DFT results

HCl adsorbed on Pt(111), with a quarter layer of O in fcc hollows (2×2), coverage 0.94 per nm², intact
functional: vdW-DF2
remark: not checked against measurements; at best metastable, as a reacted form is lower in r2SCAN+rVV10
energy of adsorption, negative when adsorption is favorable: -0.28 eV